First-principles data

Q: What does GFN1-xTB (tight binding) give for ordered PbSe0.6Te0.4 (Immm) (under 4 GPa)?
A: The volume is 26.5 Å³/atom.

Q: What does PET-OMat-S (machine-learned potential) give for CaMn2Sn2 (I4/mmm)?
A: The volume is 23.3 Å³/atom.

Task: estimate the r²SCAN result for zinc telluride (P3m1).
Answer: density 5.606 g/cm³, mean distance to the nearest neighbour 2.646 Å, lattice constant a 4.319 Å, lattice constant c 28.31 Å and mean distance from the Te site to its 4 nearest neighbours 2.648 Å
Measurements on ZnTe (zincblende, F-43m) find a density of 5.72 g/cm³ (300 K).

Task: estimate the GGA-PBEsol result for TaHfV2N4 (Pmm2).
Answer: volume 9.9 Å³/atom